| Crystal | Symmetry | System | Method | Result |
|---|---|---|---|---|
| tetragonal ZrIr₂In | I4/mmm, #139 | - | GGA-PBEsol | energy of formation -0.62 eV per atom |
| orthorhombic V₅Au | Cmmm, #65 | (1 0 0) surface plane, 8.7 Å film | mBEEF | work function 4.80 eV |